DFT results

At the LDA level, monoclinic ordered Al₀.₅In₀.₂₅Ga₀.₂₅Te₀.₂₅Se₀.₇₅ [Pm, no. 6] (remark: doubtful: it includes the strain energy of another functional's geometry) shows an energy of mixing ΔE_mix (reference states: In₃GaTeSe₃ and Al₃GaTeSe₃, both in space group R3m) of -10.65 meV atom⁻¹.